DFT results

formula & space group & theory & volume [Å³/atom] \\
\hline
Na2CaMgAs2 & P-4m2 & N12 & 25.1 \\